## orthorhombic Al₂GaCuIr₂Ti₃ [#38]
PBEsol results
theoretical band gap: 0.00 eV